1. triclinic Cl14 Fe1 Na1 (P1): r²SCAN+rVV10 mean Bader basin volume (Na) 9.7 Å³, mean Bader basin volume (Fe) 8.9 Å³, mean Bader basin volume (Cl) 27.9 Å³
2. C13H11Cl3O2S4Zn (P-1): r²SCAN+rVV10 mean Bader basin volume (Zn) 12.5 Å³, mean Bader basin volume (H) 6.4 Å³, mean Bader basin volume (C) 9.9 Å³, mean Bader basin volume (O) 15.2 Å³, mean Bader basin volume (S) 26.8 Å³, mean Bader basin volume (Cl) 30.3 Å³
3. monoclinic H1 O9 Sr2 V3 (P2$_1$/m): r²SCAN+U mean Bader basin volume (Sr) 16.8 Å³, mean Bader basin volume (V) 7.5 Å³, mean Bader basin volume (O) 14.7 Å³, mean Bader basin volume (H) 1.4 Å³
4. orthorhombic Bi1 Cu1 (Pmma): r²SCAN+rVV10 mean Bader basin volume (Cu) 13.1 Å³, mean Bader basin volume (Bi) 30.2 Å³
5. trigonal Ca2 Ir12 P7 (P-3): DFT (r2SCAN) mean Bader basin volume (Ca) 11.5 Å³, mean Bader basin volume (Ir) 16.7 Å³, mean Bader basin volume (P) 12.1 Å³
6. C8H11N3O4 (P21): r²SCAN+rVV10 mean Bader basin volume (C) 8.2 Å³, mean Bader basin volume (H) 3.9 Å³, mean Bader basin volume (O) 16.4 Å³, mean Bader basin volume (N) 15.2 Å³
7. β-Co2As2O7 (C2/m): r²SCAN+U mean Bader basin volume (Co) 10.1 Å³, mean Bader basin volume (As) 7.1 Å³, mean Bader basin volume (O) 13.9 Å³
8. C18H20CuN6O10 (P-1): r²SCAN+rVV10 mean Bader basin volume (Cu) 10.2 Å³, mean Bader basin volume (C) 7.7 Å³, mean Bader basin volume (O) 16.8 Å³, mean Bader basin volume (N) 13.1 Å³, mean Bader basin volume (H) 5.8 Å³
9. Ba2CoF6 (P-1): r²SCAN+U mean Bader basin volume (Ba) 22.9 Å³, mean Bader basin volume (Co) 9.0 Å³, mean Bader basin volume (F) 13.5 Å³
10. hexagonal Ir1 Ru3 (P6$_3$/mmc): DFT (r2SCAN) mean Bader basin volume (Ru) 13.1 Å³, mean Bader basin volume (Ir) 15.3 Å³
11. tetragonal As1 Ni3 (I-4): DFT (r2SCAN) mean Bader basin volume (Ni) 11.0 Å³, mean Bader basin volume (As) 13.8 Å³
12. rhombohedral Al1 Ba1 Cu1 Sr1 (R3m): r²SCAN+rVV10 mean Bader basin volume (Ba) 44.9 Å³, mean Bader basin volume (Sr) 37.7 Å³, mean Bader basin volume (Cu) 30.2 Å³, mean Bader basin volume (Al) 29.6 Å³
13. orthorhombic Mo2 Si6 V1 (C222): DFT (r2SCAN) mean Bader basin volume (V) 9.7 Å³, mean Bader basin volume (Mo) 14.2 Å³, mean Bader basin volume (Si) 13.2 Å³
14. hexagonal Al1 La3 Se7 Ti1 (P6$_3$): r²SCAN+rVV10 mean Bader basin volume (La) 21.7 Å³, mean Bader basin volume (Al) 5.9 Å³, mean Bader basin volume (Ti) 11.6 Å³, mean Bader basin volume (Se) 32.2 Å³
15. Cs3Ce2AgSe6 (C2/m): r²SCAN+rVV10 mean Bader basin volume (Cs) 37.1 Å³, mean Bader basin volume (Ag) 22.1 Å³, mean Bader basin volume (Ce) 19.7 Å³, mean Bader basin volume (Se) 36.1 Å³
16. rhombohedral ordered Hg$_{0.5}$Zn$_{0.5}$Se (R3m): r²SCAN+rVV10 mean Bader basin volume (Hg) 25.9 Å³, mean Bader basin volume (Zn) 15.3 Å³, mean Bader basin volume (Se) 30.5 Å³
17. monoclinic Al1 Ca2 Ir2 (C2/c): DFT (r2SCAN) mean Bader basin volume (Ca) 13.8 Å³, mean Bader basin volume (Ir) 33.4 Å³, mean Bader basin volume (Al) 9.7 Å³
18. monoclinic As1 Pd8 Sb2 (C2/m): DFT (r2SCAN) mean Bader basin volume (Pd) 16.6 Å³, mean Bader basin volume (Sb) 17.2 Å³, mean Bader basin volume (As) 14.3 Å³
19. monoclinic Ag2 Cd1 Se1 Si1 Te3 (Cm): r²SCAN+rVV10 mean Bader basin volume (Ag) 24.4 Å³, mean Bader basin volume (Cd) 24.3 Å³, mean Bader basin volume (Si) 14.7 Å³, mean Bader basin volume (Te) 38.6 Å³, mean Bader basin volume (Se) 31.9 Å³
20. monoclinic C$_{12}$H$_6$N$_2$O$_2$S$_2$ (P2$_1$/c): r²SCAN+rVV10 mean Bader basin volume (C) 9.2 Å³, mean Bader basin volume (H) 5.3 Å³, mean Bader basin volume (O) 18.0 Å³, mean Bader basin volume (N) 15.1 Å³, mean Bader basin volume (S) 24.1 Å³
21. YRuPdSi2 (I-4m2): DFT (r2SCAN) mean Bader basin volume (Y) 14.8 Å³, mean Bader basin volume (Ru) 19.3 Å³, mean Bader basin volume (Pd) 18.6 Å³, mean Bader basin volume (Si) 15.0 Å³
22. monoclinic Cl6 In1 Mg1 V1 (C2): r²SCAN+U+rVV10 mean Bader basin volume (Mg) 5.4 Å³, mean Bader basin volume (In) 30.2 Å³, mean Bader basin volume (V) 9.4 Å³, mean Bader basin volume (Cl) 31.0 Å³
23. YIr12B6 (R-3m): DFT (r2SCAN) mean Bader basin volume (Y) 15.8 Å³, mean Bader basin volume (Ir) 15.8 Å³, mean Bader basin volume (B) 6.5 Å³
24. orthorhombic Fe1 Ni5 (Amm2): DFT (r2SCAN) mean Bader basin volume (Fe) 10.2 Å³, mean Bader basin volume (Ni) 10.8 Å³
25. Th2Al2Se (R-3m): r²SCAN+rVV10 mean Bader basin volume (Th) 25.8 Å³, mean Bader basin volume (Al) 17.2 Å³, mean Bader basin volume (Se) 29.9 Å³
26. tetragonal Ag1 Ga6 La1 (P4/mmm): DFT (r2SCAN) mean Bader basin volume (La) 23.6 Å³, mean Bader basin volume (Ag) 19.6 Å³, mean Bader basin volume (Ga) 19.2 Å³
27. orthorhombic K1 Nb1 O7 Se2 (Cmc2$_1$): r²SCAN+rVV10 mean Bader basin volume (K) 19.4 Å³, mean Bader basin volume (Nb) 9.1 Å³, mean Bader basin volume (Se) 14.1 Å³, mean Bader basin volume (O) 15.0 Å³
28. AgSCl (Cm): r²SCAN+rVV10 mean Bader basin volume (Ag) 18.8 Å³, mean Bader basin volume (S) 22.0 Å³, mean Bader basin volume (Cl) 27.2 Å³
29. hexagonal In2 La1 Rh4 Y1 (P-6m2): DFT (r2SCAN) mean Bader basin volume (La) 21.0 Å³, mean Bader basin volume (Y) 14.8 Å³, mean Bader basin volume (Rh) 21.3 Å³, mean Bader basin volume (In) 19.5 Å³
30. monoclinic Cd2 I6 Mg1 (C2/m): r²SCAN+rVV10 mean Bader basin volume (Mg) 6.6 Å³, mean Bader basin volume (Cd) 18.5 Å³, mean Bader basin volume (I) 45.8 Å³
31. hexagonal AgCm$_3$SnS$_7$ (P6$_3$): DFT (r2SCAN) mean Bader basin volume (Ag) 17.9 Å³, mean Bader basin volume (Cm) 19.5 Å³, mean Bader basin volume (Sn) 16.2 Å³, mean Bader basin volume (S) 25.4 Å³
32. monoclinic C$_{11}$H$_{13}$NO$_2$ (C2): r²SCAN+rVV10 mean Bader basin volume (C) 9.2 Å³, mean Bader basin volume (H) 5.7 Å³, mean Bader basin volume (O) 16.0 Å³, mean Bader basin volume (N) 14.6 Å³